Crystal & Symmetry & Case & Functional & Remark & Result \\
\hline
molecular O$_{2}$ interstitial defect in a-InGaZnO$_{4}$ cooled at a rate of 270 K ps⁻¹ & - & site bordering a void, molecular O$_{2}$ with S = 1 for q = 0, O–In bond length 2.57 Å, other O without metal bonds & HSE06 (relaxed in HSE06) & a learned potential made the glass; not checked against measurements, and a related check on crystals missed; one site in one model & correlation energy U including structural relaxation 0.49 eV \\
NiSi & Pnma, orthorhombic & one B atom captured by the Ni monovacancy, B with 4 Si and 1 Ni neighbors & r2SCAN & - & shortest B-Si interatomic distance 2.00 angstrom; shortest B-Ni interatomic distance 2.07 angstrom; off-centre distance of boron from the closest ideal nickel site (vacated) 0.70 angstrom \\
AlCl3 on α-quartz SiO2(0001) with 9.7 geminal silanols per nm² & - & coverage 0.70 per nm², intact & RPBE-D3//r²SCAN+rVV10 & the same calculation in r2SCAN+rVV10 missed its lab check & binding energy relative to ½ Al$_{2}$Cl$_{6}$ (negative = more stable than ½ Al$_{2}$Cl$_{6}$) -0.77 eV \\
splitting of N(CH$_{3}$)$_{2}$* into CH$_{3}$N* and CH$_{3}$* on Al-terminated γ-TiAl(110) & - & - & rev-vdW-DF2 & this method missed its lab check & E$_{TS}$ − E$_{IS}$, with the adsorbed reactant as initial state 1.88 eV \\
aqueous cleavage of the B-O bond of [B(OH)F2-OSiH3]⁻ (a cluster model of borosilicate glass) by acid hydrolysis with H3O⁺ & - & extra explicit H2O: 3, etchant: 1 mol/L, mechanism: dissociative & LC-ωPBE-D3(BJ)/SMD//B3LYP-D4 & this method missed its lab check; no saddle was found, so a constrained structure stands in for it & G(TS2) − ΣG(isolated reactants) for the B–O bond-forming step at 25 °C 63.7 kJ/mol \\
the reaction NbHCp2* → NbH(Cp)* + (Cp)* on Si-terminated NbSi2(10-12) & - & - & rev-vdW-DF2 & this method missed its lab check; the barrier may be far too high, as the path may not begin at the reactant's lowest pose; the saddle is mainly another motion than the bond's breaking & E$_{TS}$ − E$_{IS}$, with the adsorbed reactant as initial state 1.23 eV \\
amorphous ternary oxide containing indium and gallium in a mole ratio of 1 to 1 & - & Ga atom (bonded to 5 O; 3.22 Å from the defect) at an O vacancy holding two H (charge 0; as two H on metals; the missing O was bonded to 1 In and 2 Ga; nearest metals Ga at 1.9 Å, Ga at 2.0 Å, In at 2.2 Å, In at 3.2 Å and Ga at 3.2 Å) & r2SCAN & such values missed their lab check; a learned potential made the glass; the sign means little, as η is near 1 & ⁷¹Ga C_Q -19.0 MHz; electric-field-gradient (EFG) asymmetry η 0.99 \\
otherwise hydrogen-covered Si$_{0.75}$Ge$_{0.25}$(001)-(2×1) surface, epitaxially strained to the Si lattice parameter (−1.0%) & - & reaction Ge2H6(g) → GeH3* + GeH3* (dissociative adsorption) at the two atoms of one dimer (bare Ge and bare Ge), 2.36 nm² simulation cell & rev-vdW-DF2//r²SCAN+rVV10 & not checked against measurements; one random arrangement of the alloy; other bonds change too; the product isn't quite the equation's & reaction energy relative to the separated reactants -0.53 eV \\
the aqueous cleavage of the Ge-Ge bond of Ge(GeH3)(OH)2-GeH3 (a cluster model of germanium) by water (helped by ethylenediamine) & - & 3 further explicit waters, etchant at 1 mol/L, associative path & LC-ωPBE-D3(BJ)/SMD//B3LYP-D4 & this method missed its lab check; the change with temperature is unreliable; ωB97M-V's barriers for Ge and SiGe are far above those from measured etch rates & base-10 logarithm of the per-bond Eyring rate in s⁻¹ at 80 °C and an etchant concentration of 1 mol L⁻¹ -2.9 \\
gaseous MoCp(OH)2 & - & name: (cyclopentadienyl)dihydroxomolybdenum & binary-encounter-Bethe (BEB) theory on Hartree-Fock orbitals with an ωB97M-V threshold & not checked against measurements; Hartree-Fock's electronic state may differ from DFT's; a ground state's spin is unsure & total electron-impact ionization cross section Q$_{ion}$(8 eV) 0.215 Å²; total electron-impact ionization cross section Q$_{ion}$(10 eV) 0.621 Å²; total electron-impact ionization cross section Q$_{ion}$(12 eV) 1.58 Å²; total electron-impact ionization cross section Q$_{ion}$(15 eV) 3.24 Å²; total electron-impact ionization cross section Q$_{ion}$(20 eV) 6.93 Å²; total electron-impact ionization cross section Q$_{ion}$(30 eV) 12.6 Å² \\
the reaction Hf(N(CH3)2)* → Hf* + N(CH3)2* on Hf/N-terminated HfN(100) & - & - & rev-vdW-DF2 & this method puts whole depositions too far uphill; the program warned about an electronic state & ΔE of reaction with adsorbates at infinite separation 0.92 eV \\
ordered In$_{0.75}$Al$_{0.25}$As & P$\bar{4}$3m, cubic & Mo interstitial defect ($\mathrm{Mo_{i}}$), atomically ordered alloy & DD-RSH-CAM & a lower state may be missing; a further charge may be stable; this method missed its lab check & minimum stable charge state 0.00 e \\
pristine Co(0001) & - & (cyclopentadienyl)tris(dimethylamido)hafnium adsorbed, 0.84 nm² periodic slab model & rev-vdW-DF2//r²SCAN+rVV10 & this method missed its lab check on desorption; crowded by its periodic images & energy change on adsorption of the intact molecule (negative if bound) -1.52 eV \\
layered hexagonal (held flat) GaN with Zn on 4.17% of the cation sites and Si on 4.17% of the cation sites & - & stress-free, one quasi-random Ga44Zn2Si2N48 cell & r²SCAN+rVV10 & - & cell volume normalised by the number of cation sites 22.03 Å3; unit-cell c/a ratio 1.424 \\
Cu & Fm$\bar{3}$m, cubic & Mo-S complex formed by replacing two Cu atoms with one Mo and one S, supercell of 108 sites, pair distance 2.38 Å, ideal sites 2.53 Å apart, 4 shared host neighbours & RPBE on rescaled r²SCAN geometries & the same calculation in r2SCAN missed its lab check on indium's pairs in Cu and Ag; the interaction reaches far, so further shells and periodic images may matter & binding energy of the complex (positive if association is favoured) 0.338 eV \\
gaseous Nb(NMe2)4 & - & name: tetrakis(dimethylamido)niobium & r²SCAN-D4//ωB97X-D3(BJ) & not checked against measurements & IE_v 5.43 eV; adiabatic ionisation energy 4.70 eV \\